Formula & Symmetry & Case & Functional & Result \\
\hline
1T-platinum diselenide & #164 & +2.4% biaxial strain in the (0001) plane & DFT-PBE & average DOS within approximately ±0.4 eV of the Fermi level 0.259 states/eV per atom \\
trigonal Be2YTaSi2(11-20) surface & #164 & thickness t = 5.6 Å & DFT-PBEsol & surface energy per unit area 1.91 J/m² \\